Calculated properties

Q: What does M05-2X give for SnGeSi4 (#44)?
A: The calculated energy band gap is 2.64 eV.

Task: estimate the MACE-MPA-0 (machine-learned potential) result for SnB2TiO6 (#148).
Answer: bulk elastic modulus 114 GPa

Task: estimate the DD-PBE0 result for ordered Cd0.25Hg0.25Zn0.5Se (#156).
Answer: calculated energy band gap 0.95 eV

Task: estimate the rev-vdW-DF2 result for Sr3Ca3SiS8 (R-3m).
Answer: average electron effective mass 0.36 mₑ

Q: What does MACE-MPA-0 (machine-learned potential) give for PtNi2Ge4 (#166)?
A: The isotropic shear modulus μ (Hill approximation) is 41.45 GPa, the Young's modulus E in the Hill approximation is 111.8 GPa, the elastic constant C11 is 154.6 GPa, the elastic constant C12 is 106.8 GPa, the elastic constant C13 is 85.98 GPa and the elastic constant C33 is 257.5 GPa.

Task: estimate the HISS result for Cu2CdSiSeTe3 (#8) (ε_[100] = -3%, uniaxial).
Answer: atomic volume 26.2 A^3/atom

Task: estimate the EAM (force field) result for Pt4Cu (#87) (remark: without LO-TO splitting).
Answer: ω_max(Γ) 187 1/cm

Q: What does DFT (PBEsol) give for Hf3VP4 (P3m1)?
A: The elastic constant C13 is 114.9 GPa, the elastic constant C33 is 274.7 GPa, the elastic constant C44 is 145.4 GPa, the highest spin magnetic moment among all atomic sites is 0.133 Bohr magnetons, the Poisson's ratio (Hill) is 0.263 and the polycrystalline longitudinal elastic wave velocity vl is 5.495 km/s.

Task: estimate the rVV10 result for Be2Br3I (Cm).
Answer: average electron effective mass 0.38 mₑ

Task: estimate the DFT-LDA result for TaNb2SiC4 (#156) (at 4.5 gigapascals).
Answer: density of states N(E) averaged over approximately EF ± 0.2 eV 0.440 states/eV per atom

Task: estimate the DFT (PBEsol) result for PdPtAuCu2 (#8) (at 2.5 gigapascals).
Answer: calculated energy band gap 0.00 eV

Q: What does r2SCAN meta-GGA give for LiTlCl2 (#63) (biaxial ε∥ = -1.5%, (010) plane)?
A: The a is 3.977 Å, the lattice parameter b is 14.57 Å, the length of lattice vector c is 6.994 Å, the theoretical density is 4.624 g/cm3, the mean nearest-neighbour distance is 2.570 Å and the minimum first-shell distance around Tl is 3.243 Å.